MACE-MPA-0 (machine-learned potential) predicts that a neutral Hf vacancy (next to 8 Ru) in Hf3Ru2Ir (space group P4/mmm) (24-atom cell, from the pure elements) has an E<sub>f</sub> of 3.66 eV.
HSEsol predicts that MgPb<sub>6</sub>S<sub>7</sub> (space group C2/m) has a computed energy gap of 1.17 eV.
r2SCAN+D3(BJ)-ATM gives MgY<sub>2</sub>Zn<sub>4</sub> (space group C2/m) a DOS within ~0.4 eV of E<sub>F</sub> of 0.516 states/eV per atom.
DFT-r2SCAN gives the (11-20) surface of Ga<sub>4</sub>N<sub>3</sub>P (space group R3m) (6.7 Å thick film) an electron affinity (EA) of 4.10 eV.
r2SCAN+SOC predicts that the (010) surface of Sc5TiAs6 (space group C2/m) (17.0 Å film) has a vacuum work function of 3.80 eV.
r2SCAN+D3(BJ)+SOC gives the (110) surface of SnHg<sub>3</sub>Se<sub>4</sub> (space group Pmn2<sub>1</sub>) (11.4 Å thick film) (remark: doubtful: it includes the strain energy of another functional's geometry) a specific surface energy of 0.16 J/m2.
r2SCAN+SOC predicts that the (110) surface of La3Ru2Cu4 (space group C2/m) (7.8 Å film) has a specific surface energy of 1.10 J/m2.
DFT-HSE06 gives the (101) surface of Mg<sub>5</sub>Pt<sub>3</sub> (space group I4/mcm) (7.0 Å thick film) (remark: doubtful: it includes the strain energy of another functional's geometry) a specific surface energy of 1.11 J/m2.
HSEsol predicts that the (100) surface of Cd<sub>3</sub>Hg<sub>2</sub>S<sub>3</sub>Se<sub>2</sub> (space group C2) (9.4 Å thick film) has a computed smallest direct gap of 2.167 eV.
DFT-r2SCAN predicts that the (010) surface of AuAsTe (space group Cm) (4.0 Å film) (remark: doubtful: it includes the strain energy of another functional's geometry) has a specific surface energy of 0.28 J/m2.
evGW@r2SCAN predicts that Ba<sub>2</sub>HfSe<sub>4</sub> (space group P2<sub>1</sub>/m) has a computed energy gap of 3.55 eV.
OFR2 predicts that Ca<sub>5</sub>Mg<sub>4</sub>Al (space group P4/mmm) has a DOS within ~0.4 eV of E<sub>F</sub> of 0.735 states/eV per atom.